the calcium magnesium manganese oxide CaMgMn3O8 (Cm, #8) was studied in MACE-MPA-0 (machine-learned potential), where its modulus of rigidity (Hill average) equals 50.43 GPa, its VRH Young's modulus equals 132.6 GPa, its Γ-point frequency of the computational cell's topmost phonon branch equals 612.8 cm^-1, its excess enthalpy over a mechanical mixture of C2/m Ca2Mn3O8 and C2/m Mg2Mn3O8 equals 20.32 meV atom⁻¹, its Poisson's ratio (Voigt–Reuss–Hill average) equals 0.315 and its longitudinal wave velocity of the polycrystalline aggregate equals 6.816 km s⁻¹.
Within MACE-MPA-0+D3(BJ) (machine-learned potential), the (100) surface of InScO3 (C2/m) (11.5 Å film) is found to have a surface energy σ of 1.20 J/m^2.
Within r2SCAN+D3(BJ)-ATM, NbCl4 (C2/m) is found to have a formation energy per atom of -1.60 eV/atom. Experimentally, it has a formation enthalpy of -694.5 kJ/mol (298 K).
Within DFT (r2SCAN), the Al_Si defect (site 4 of 4) in ordered Zr0.5Ti0.5Si2 (Amm2, #38) (sublattice concentration 1/20) is found to have an a of 3.620 Å, a unit-cell edge length b of 3.622 Å, a lattice parameter c of 14.22 Å, an average bond length at the dopant site (10 nearest neighbors) of 2.764 Å and a relative change in volume per atom of 0.384 %.
Within DFT (r2SCAN), SrCaZrRuO6 (I-4, #82) is found to have a net spin moment of 0.20 μB per atom.
Within r2SCAN+rVV10, the neutral V_Ti defect in Hf2Ti2C3N (R-3m, #166) (supercell of 32 atoms) (remark: doubtful) is found to have a DOS near EF (about ±0.4 eV) of 0.248 states/eV per atom.
TaZrCN (P3m1, #156) was studied in DFT (PBEsol), where its DOS near EF (about ±0.4 eV) equals 0.611 states/eV per atom.
The (010) surface of SiO2 (Cc) (8.8 Å film) was studied in HSE06@PBE, where its ionization potential (IP) equals 7.95 eV. Experimentally, SiO2 (amorphous) has an ionisation energy of 9.4 eV.
Within DFT (PBEsol), CrAu3 (Pm-3m) is found to have a bulk modulus B of 169 GPa.
The neutral Al_As defect in zinc-blende aluminium arsenide (F-43m, #216) (in the arsenic-rich limit, using a cell of 32 atoms) was studied in DFT (PBE), where its ΔEf equals 4.72 eV.
The Ti_Nb defect in niobium vanadium molybdenum oxide NbV2MoO6 (R3, #146) (sublattice concentration 1/4) was studied in DFT (PBEsol) (remark: doubtful), where its a equals 4.843 Å, its lattice parameter c equals 15.10 Å, its average bond length at the dopant site (6 nearest neighbors) equals 2.002 Å and its relative change in volume per atom equals -0.772 %.
Within MS2, the Ni_Si defect in alpha-tungsten silicide (25% Ni-doped, under -3.6% (001) epitaxial strain) is found to have a DOS near EF (about ±0.4 eV) of 0.744 states/eV per atom.